DFT results

At the optB88-vdW//rev-vdW-DF2 level, the reaction 5 PtSi(s) + Pt(acac)2(g) → 3 Pt2Si(s) + 2 SiO2(s) + 13/2 C(s) + 7/2 CH4(g) (acac: acetylacetonate) (remark: this method missed its lab check, putting depositions too far uphill) shows a reaction energy from total electronic energies of -13.81 eV, a Gibbs free energy of reaction at 200 °C and 1 bar partial pressure of each gas of -14.85 eV, a Gibbs free energy of reaction at 300 °C and 1 bar partial pressure of each gas of -15.02 eV and a Gibbs free energy of reaction at 400 °C and 1 bar partial pressure of each gas of -15.18 eV.
According to optB88-vdW//rev-vdW-DF2, the reaction Ru(EtCp)2(g) + 19 H2(g) → Ru(s) + 14 CH4(g) (remark: this method missed its lab check, putting depositions too far uphill) has a reaction energy from total electronic energies of -14.11 eV, a Gibbs free energy of reaction at 200 °C and 1 bar partial pressure of each gas of -8.84 eV, a Gibbs free energy of reaction at 300 °C and 1 bar partial pressure of each gas of -8.31 eV and a Gibbs free energy of reaction at 400 °C and 1 bar partial pressure of each gas of -7.71 eV.
At the optB88-vdW//rev-vdW-DF2 level, the reaction MoCl5(g) + 9 SiH3Cl(g) → MoSi2(s) + 7 SiCl2(g) + 27/2 H2(g) (remark: this method missed its lab check, putting depositions too far uphill) shows a reaction energy from total electronic energies of 4.97 eV, a Gibbs free energy of reaction at 200 °C and 1 bar partial pressure of each gas of -1.88 eV, a Gibbs free energy of reaction at 300 °C and 1 bar partial pressure of each gas of -3.15 eV and a Gibbs free energy of reaction at 400 °C and 1 bar partial pressure of each gas of -4.42 eV.
According to rev-vdW-DF2, the reaction Ti(CH3CH(CH3)O)4(g) + 3 Al(CH3CH(CH2)CH3)3(g) → Al3Ti(s) + 9 CH3C(CH2)CH3(g) + 4 CH3C(CH3)O(g) + 13/2 H2(g) (remark: this method missed its lab check, putting depositions too far uphill) has a reaction energy from total electronic energies of 11.85 eV, a Gibbs free energy of reaction at 200 °C and 1 bar partial pressure of each gas of -1.18 eV, a Gibbs free energy of reaction at 300 °C and 1 bar partial pressure of each gas of -3.48 eV and a Gibbs free energy of reaction at 400 °C and 1 bar partial pressure of each gas of -5.78 eV.
At the optB88-vdW//rev-vdW-DF2 level, the reaction 2 NiCp2(g) + SiHCl3(g) + 3 H2(g) → Ni2Si(s) + 4 CpH(g) + 3 HCl(g) (remark: this method missed its lab check, putting depositions too far uphill) shows a reaction energy from total electronic energies of -0.93 eV, a Gibbs free energy of reaction at 200 °C and 1 bar partial pressure of each gas of -1.58 eV, a Gibbs free energy of reaction at 300 °C and 1 bar partial pressure of each gas of -1.77 eV and a Gibbs free energy of reaction at 400 °C and 1 bar partial pressure of each gas of -1.94 eV.
At the optB88-vdW//rev-vdW-DF2 level, the reaction Rh(C2H4)2(acac)(g) + 8 N2O(g) → Rh(s) + 2 C2H4(g) + 5 CO2(g) + 7/2 H2(g) + 8 N2(g) (acac: acetylacetonate) (remark: this method missed its lab check, putting depositions too far uphill) shows a reaction energy from total electronic energies of -17.83 eV, a Gibbs free energy of reaction at 200 °C and 1 bar partial pressure of each gas of -25.30 eV, a Gibbs free energy of reaction at 300 °C and 1 bar partial pressure of each gas of -26.62 eV and a Gibbs free energy of reaction at 400 °C and 1 bar partial pressure of each gas of -27.95 eV.
At the optB88-vdW//rev-vdW-DF2 level, the reaction Ir(MeCp)(cod)(g) + 14 NH3(g) → Ir(s) + 14 HCN(g) + 47/2 H2(g) (cod: 1,5-cyclooctadiene) (remark: this method missed its lab check, putting depositions too far uphill) shows a reaction energy from total electronic energies of 28.58 eV, a Gibbs free energy of reaction at 200 °C and 1 bar partial pressure of each gas of 8.48 eV, a Gibbs free energy of reaction at 300 °C and 1 bar partial pressure of each gas of 5.42 eV and a Gibbs free energy of reaction at 400 °C and 1 bar partial pressure of each gas of 2.31 eV.
At the optB88-vdW//rev-vdW-DF2 level, the reaction Co(acac)2(g) + 2 SiH3CH3(g) → CoSi2(s) + 2 C2H4(g) + 2 C2H2(g) + 4 CO(g) + 7 H2(g) (acac: acetylacetonate) (remark: this method missed its lab check, putting depositions too far uphill) shows a reaction energy from total electronic energies of 11.11 eV, a Gibbs free energy of reaction at 200 °C and 1 bar partial pressure of each gas of 1.73 eV, a Gibbs free energy of reaction at 300 °C and 1 bar partial pressure of each gas of 0.08 eV and a Gibbs free energy of reaction at 400 °C and 1 bar partial pressure of each gas of -1.57 eV.
At the optB88-vdW//rev-vdW-DF2 level, the reaction 3 MoO2Br2(g) + 4 CO(g) → Mo(s) + 2 MoOBr3(g) + 4 CO2(g) (remark: this method missed its lab check, putting depositions too far uphill) shows a reaction energy from total electronic energies of -2.18 eV, a Gibbs free energy of reaction at 200 °C and 1 bar partial pressure of each gas of -1.03 eV, a Gibbs free energy of reaction at 300 °C and 1 bar partial pressure of each gas of -0.85 eV and a Gibbs free energy of reaction at 400 °C and 1 bar partial pressure of each gas of -0.67 eV.
At the rev-vdW-DF2 level, the reaction Nb(CH3)3Cl2(g) + 6 SiH2I2(g) → NbSi2(s) + 3 SiI4(g) + SiCl2(g) + 9/2 H2(g) + 3 CH4(g) (remark: this method missed its lab check, putting depositions too far uphill) shows a reaction energy from total electronic energies of -3.48 eV, a Gibbs free energy of reaction at 200 °C and 1 bar partial pressure of each gas of -5.18 eV, a Gibbs free energy of reaction at 300 °C and 1 bar partial pressure of each gas of -5.54 eV and a Gibbs free energy of reaction at 400 °C and 1 bar partial pressure of each gas of -5.90 eV.
According to rev-vdW-DF2, the reaction 2 Co(acac)3(g) + 9 Al(N(CH3)2)3(g) → Co2Al9(s) + 6 CH3CHCH2(g) + 15 CH3NCH2(g) + 6 C2H4(g) + 12 HCN(g) + 12 CO(g) + 57/2 H2(g) (acac: acetylacetonate) (remark: this method missed its lab check, putting depositions too far uphill) has a reaction energy from total electronic energies of 68.89 eV, a Gibbs free energy of reaction at 200 °C and 1 bar partial pressure of each gas of 10.43 eV, a Gibbs free energy of reaction at 300 °C and 1 bar partial pressure of each gas of 0.26 eV and a Gibbs free energy of reaction at 400 °C and 1 bar partial pressure of each gas of -9.93 eV.
According to RPBE//rev-vdW-DF2, the reaction 7/6 [Al(N(CH3)2)3]2(g) + TiCl4(g) → TiAl(s) + 4/3 AlCl3(g) + 7/2 HN(CH3)2(g) + 7/2 CH3NCH2(g) (remark: this method missed its lab check, putting depositions too far uphill) has a reaction energy from total electronic energies of 5.23 eV, a Gibbs free energy of reaction at 200 °C and 1 bar partial pressure of each gas of -0.22 eV, a Gibbs free energy of reaction at 300 °C and 1 bar partial pressure of each gas of -1.26 eV and a Gibbs free energy of reaction at 400 °C and 1 bar partial pressure of each gas of -2.29 eV.
At the r²SCAN+rVV10//rev-vdW-DF2 level, the reaction W(CO)6(g) + 4 SiH3Cl(g) → WSi2(s) + 2 SiCl2(g) + 6 CO(g) + 6 H2(g) (remark: this method missed its lab check, putting depositions too far uphill) shows a reaction energy from total electronic energies of 7.07 eV, a Gibbs free energy of reaction at 200 °C and 1 bar partial pressure of each gas of 0.90 eV, a Gibbs free energy of reaction at 300 °C and 1 bar partial pressure of each gas of -0.25 eV and a Gibbs free energy of reaction at 400 °C and 1 bar partial pressure of each gas of -1.40 eV.
According to rev-vdW-DF2, the reaction Ni(acac)2(g) + 2 Al(CH3)3(g) → Ni(s) + 2 Al(acac)(CH3)2(g) + C2H2(g) + 2 H2(g) (acac: acetylacetonate) (remark: this method missed its lab check, putting depositions too far uphill) has a reaction energy from total electronic energies of -1.31 eV, a Gibbs free energy of reaction at 200 °C and 1 bar partial pressure of each gas of -2.65 eV, a Gibbs free energy of reaction at 300 °C and 1 bar partial pressure of each gas of -2.85 eV and a Gibbs free energy of reaction at 400 °C and 1 bar partial pressure of each gas of -3.06 eV.
At the RPBE//rev-vdW-DF2 level, the reaction 5/16 Mo3Si(s) + SiHCl3(g) → 3/16 Mo5Si3(s) + 3/4 SiCl4(g) + 1/2 H2(g) (remark: not checked against measurements) shows a reaction energy from total electronic energies of -0.11 eV, a Gibbs free energy of reaction at 200 °C and 1 bar partial pressure of each gas of -0.18 eV, a Gibbs free energy of reaction at 300 °C and 1 bar partial pressure of each gas of -0.20 eV and a Gibbs free energy of reaction at 400 °C and 1 bar partial pressure of each gas of -0.21 eV.
At the optB88-vdW//rev-vdW-DF2 level, the reaction Pt(MeCp)(CH3)3(g) + 2 SiH3Cl(g) → PtSi(s) + cyclo[C(CH2)CHCHCHCH](g) + SiCl2(g) + 3/2 C2H4(g) + 5 H2(g) (remark: this method missed its lab check, putting depositions too far uphill) shows a reaction energy from total electronic energies of 1.46 eV, a Gibbs free energy of reaction at 200 °C and 1 bar partial pressure of each gas of -2.40 eV, a Gibbs free energy of reaction at 300 °C and 1 bar partial pressure of each gas of -3.07 eV and a Gibbs free energy of reaction at 400 °C and 1 bar partial pressure of each gas of -3.74 eV.
According to optB88-vdW//rev-vdW-DF2, the reaction Ir(EtCp)(cod)(g) + AlI3(g) + 9/2 H2(g) → IrAl(s) + 15/2 C2H4(g) + 3/2 I2(g) (cod: 1,5-cyclooctadiene) (remark: this method missed its lab check, putting depositions too far uphill) has a reaction energy from total electronic energies of 2.98 eV, a Gibbs free energy of reaction at 200 °C and 1 bar partial pressure of each gas of 0.45 eV, a Gibbs free energy of reaction at 300 °C and 1 bar partial pressure of each gas of -0.14 eV and a Gibbs free energy of reaction at 400 °C and 1 bar partial pressure of each gas of -0.71 eV.
According to rev-vdW-DF2, the reaction 11/6 TiSi2(s) + Ti(N(CH3)2)2Cl2(g) → 11/3 SiC(s) + 1/3 TiC(s) + 2 TiN(s) + 1/2 TiCl4(g) + 6 H2(g) (remark: this method missed its lab check, putting depositions too far uphill) has a reaction energy from total electronic energies of -4.00 eV, a Gibbs free energy of reaction at 200 °C and 1 bar partial pressure of each gas of -7.86 eV, a Gibbs free energy of reaction at 300 °C and 1 bar partial pressure of each gas of -8.39 eV and a Gibbs free energy of reaction at 400 °C and 1 bar partial pressure of each gas of -8.93 eV.
At the rev-vdW-DF2 level, the reaction Co(CO)3(NO)(g) + SiHCl3(g) + 7/2 H2(g) → CoSi(s) + 3 CO(g) + 3 HCl(g) + NH3(g) + H2O(g) (remark: this method missed its lab check, putting depositions too far uphill) shows a reaction energy from total electronic energies of 0.68 eV, a Gibbs free energy of reaction at 200 °C and 1 bar partial pressure of each gas of -0.84 eV, a Gibbs free energy of reaction at 300 °C and 1 bar partial pressure of each gas of -1.21 eV and a Gibbs free energy of reaction at 400 °C and 1 bar partial pressure of each gas of -1.57 eV.
At the r²SCAN+rVV10//rev-vdW-DF2 level, the reaction 13 NiSi(s) + Ni(CO)4(g) → 7 Ni2Si(s) + 2 SiO2(s) + 4 SiC(s) (remark: this method missed its lab check, putting depositions too far uphill) shows a reaction energy from total electronic energies of -14.28 eV, a Gibbs free energy of reaction at 200 °C and 1 bar partial pressure of each gas of -12.54 eV, a Gibbs free energy of reaction at 300 °C and 1 bar partial pressure of each gas of -12.20 eV and a Gibbs free energy of reaction at 400 °C and 1 bar partial pressure of each gas of -11.85 eV.
At the rev-vdW-DF2 level, the reaction 5/3 WSi2(s) + W(CH3)6(g) → 10/3 SiC(s) + 8/3 WC(s) + 9 H2(g) (remark: this method missed its lab check, putting depositions too far uphill) shows a reaction energy from total electronic energies of -2.71 eV, a Gibbs free energy of reaction at 200 °C and 1 bar partial pressure of each gas of -8.37 eV, a Gibbs free energy of reaction at 300 °C and 1 bar partial pressure of each gas of -9.20 eV and a Gibbs free energy of reaction at 400 °C and 1 bar partial pressure of each gas of -10.04 eV.
According to optB88-vdW//rev-vdW-DF2, the reaction Al(CH3CH(CH2)CH3)3(g) + CoCp(CO)2(g) → CoAl(s) + CpH(g) + CH3CH(CH3)CH3(g) + 2 CH3C(CH2)CH3(g) + 2 CO(g) (remark: this method missed its lab check, putting depositions too far uphill) has a reaction energy from total electronic energies of 1.31 eV, a Gibbs free energy of reaction at 200 °C and 1 bar partial pressure of each gas of -1.75 eV, a Gibbs free energy of reaction at 300 °C and 1 bar partial pressure of each gas of -2.34 eV and a Gibbs free energy of reaction at 400 °C and 1 bar partial pressure of each gas of -2.91 eV.
According to r²SCAN+rVV10//rev-vdW-DF2, the reaction Co(CO)3(NO)(g) → Co(s) + C(s) + 2 CO2(g) + 1/2 N2(g) (remark: this method missed its lab check, putting depositions too far uphill) has a reaction energy from total electronic energies of -3.25 eV, a Gibbs free energy of reaction at 200 °C and 1 bar partial pressure of each gas of -3.90 eV, a Gibbs free energy of reaction at 300 °C and 1 bar partial pressure of each gas of -4.03 eV and a Gibbs free energy of reaction at 400 °C and 1 bar partial pressure of each gas of -4.16 eV.
According to rev-vdW-DF2, the reaction RuH2(PF3)4(g) + 18 AlH3(N(CH3)3)(g) → RuAl6(s) + 12 AlH2F(g) + 18 N(CH3)3(g) + 10 H2(g) + 4 PH3(g) (remark: this method missed its lab check, putting depositions too far uphill) has a reaction energy from total electronic energies of 0.58 eV, a Gibbs free energy of reaction at 200 °C and 1 bar partial pressure of each gas of -18.21 eV, a Gibbs free energy of reaction at 300 °C and 1 bar partial pressure of each gas of -21.77 eV and a Gibbs free energy of reaction at 400 °C and 1 bar partial pressure of each gas of -25.33 eV.